Q: What does r²SCAN give for Ag5ZnGa2 (Immm)?
A: The Im ε_inter at ħω = 3 eV is 7.2 and the Im ε_inter at ħω = 5 eV is 3.2.